DFT results

Ti2PdAgF11 in C2/m
functional: r2SCAN
distance to the next valence band of its spin: 0.03 eV

NpLi3S4 in P2/c
functional: r2SCAN
distance to the next valence band of its spin: 0.23 eV

Gd2Ba2O5 in P4mm
functional: r2SCAN
distance to the next valence band of its spin: 0.00 eV

MnGa2WO8 in Cmmm
functional: r2SCAN+U
distance to the next valence band of its spin: 0.32 eV

Fe2LiKCl8 in C2/m
functional: r2SCAN+U+rVV10
distance to the next valence band of its spin: 0.02 eV

Bi3Ba5O in I4/mcm
functional: r2SCAN+rVV10
distance to the next valence band of its spin: 0.00 eV

Ru4MgSr10O20 in I4/m
functional: r2SCAN
distance to the next valence band of its spin: 0.55 eV

Ni3Mo2O11Te in C2/m
functional: r2SCAN+U
distance to the next valence band of its spin: 0.03 eV

Sn3CrBr2Cl6 in C2/m
functional: r2SCAN+U+rVV10
distance to the next valence band of its spin: 0.66 eV

NaBaCeCl6 in P-31c
functional: r2SCAN+U
distance to the next valence band of its spin: 0.00 eV
distance to the valence top of the other spin: 2.19 eV

MnSrO2Br in Cmcm
functional: r2SCAN+U
distance to the next valence band of its spin: 0.00 eV

UCs2SCl5 in I4mm
functional: r2SCAN+U
distance to the next valence band of its spin: 0.00 eV

Mn2MgO4 in I4_1/a
functional: r2SCAN+U
distance to the next valence band of its spin: 0.06 eV

Ca2SrSbO6 in P1
functional: r2SCAN
distance to the next valence band of its spin: 0.01 eV

OsTlHCl6 in Cm
functional: r2SCAN+rVV10
distance to the next valence band of its spin: 0.41 eV

CoCrGe in Pnma
functional: r2SCAN
distance to the next valence band of its spin: 0.17 eV

RbKMnSe2S in C2/m
functional: r2SCAN+rVV10
distance to the next valence band of its spin: 0.00 eV

V2Ni2EuO8 in R-3
functional: r2SCAN+U
distance to the next valence band of its spin: 0.01 eV
distance to the valence top of the other spin: 2.93 eV

ScZrV2O6 in P1
functional: r2SCAN+U
distance to the next valence band of its spin: 0.06 eV

Ag3CsF6 in P1
functional: r2SCAN
distance to the next valence band of its spin: 0.24 eV

Mn3MgI8 in R-3m
functional: r2SCAN+U+rVV10
distance to the next valence band of its spin: 0.00 eV

MoVZnO4 in C2/c
functional: r2SCAN+U
distance to the next valence band of its spin: 0.22 eV

PuMnRbCl6 in P-31c
functional: r2SCAN+U+rVV10
distance to the next valence band of its spin: 0.00 eV
distance to the valence top of the other spin: 1.56 eV

Pd2KF5 in Pnma
functional: r2SCAN
distance to the next valence band of its spin: 0.00 eV